Computed values

Calculations on the Pd-Ag-Au compound Pd4AgAu3 (R-3m, #166) with SevenNet-l3i5 (machine-learned potential) yield a G_VRH of 39.57 GPa, a Young's modulus (Voigt–Reuss–Hill average) of 109.0 GPa, an elastic modulus C11 of 204.4 GPa, an elastic modulus C12 of 115.8 GPa, an elastic modulus C13 of 113.6 GPa and an elastic modulus C33 of 243.0 GPa.
Calculations on YCu3P2 (P-3m1) with r2SCAN yield a theoretical E_g of 0.00 eV.
Calculations on B19 NbPt ([010], [001] shear strain component = +3.6%) with HSE06 yield a DOS near E_F (about ±0.2 eV) of 0.634 states/eV per atom, a mean magnitude of the group velocity on the Fermi surface of 4.863 10⁵ m/s, an E_strained − E_unstrained of 4.338 meV atom⁻¹ and a τ_shear of 2.288 GPa.
Calculations on SrCaCdAsSb (Cmc2_1, #36) (+1% uniaxial strain parallel to [100]) with r2SCAN yield a cell volume per atom of 29.7 Å³/atom.
Calculations on the Ti-Hg compound TiHg (P4/mmm, #123) with r2SCAN yield a magnetization M of 0.55 μB/atom.
Calculations on the Ca-Au-In compound Ca2AuIn (P4/mmm, #123) with LDA (remark: doubtful) yield a mean magnitude of the group velocity on the Fermi surface of 5.174 10⁵ m/s.
Calculations on Cu2ZnI4 (I-42m) with r2SCAN+D3(BJ) yield a static dielectric constant ε_0 of 6.6.
Calculations on the cesium platinum hydride Cs2PtH2 (I4/mmm, #139) with PET-OMat-S (machine-learned potential) yield a frequency of the highest optical mode at Γ in the computed cell of 1903 1/cm.
Calculations on Mg3RhGa2 (Immm) (+2% uniaxial strain along [100]) with MACE-MPA-0 (machine-learned potential) (remark: doubtful: it relaxed to a cell whose proportions differ from the given one's by over 8%; without LO-TO splitting) yield an ω_max(Γ) of 267 1/cm.
Calculations on the magnesium zinc oxide MgZnO2 (P4/nmm, #129) (at 1.5 GPa) with PBEsol (remark: without LO-TO splitting) yield an ω_max(Γ) of 571 1/cm.
Calculations on the lithium nickel phosphide LiNi2P2 (I4/mmm, #139) with PBEsol yield an elastic modulus C33 of 260.9 GPa, an elastic modulus C44 of 44.05 GPa, a ν (Hill average) of 0.344, a longitudinal sound speed in the polycrystalline material of 6.333 km/s, a speed of sound (shear waves, polycrystal) of 3.085 km/s and a Debye temperature Θ_D from the average sound velocity of 443.0 K.
Calculations on Hf2TiCN (R3m) with r2SCAN yield a cell volume per atom of 13.5 Å³/atom.